HSE06 ΔSCF on r2SCAN+rVV10 geometries run on H-terminated Si(100)-(2×1) (one H per dimer atom), surface Si atom (bonded to H and 2 Si, and to C of the adsorbate; 0.1 Å above the adsorbate-free surface's top heavy atom) beside reacted CF3COOH (inserted into a surface Si-Si bond), coverage 0.85 per nm² (remark: other products may be lower) finished: Si 2p3/2 XPS peak position on a binding-energy scale zeroed at the adsorbate-free surface's vacuum level and calibrated with one measured line = 104.55 eV, Si 2p3/2 core-level shift with respect to the substrate line = 0.64 eV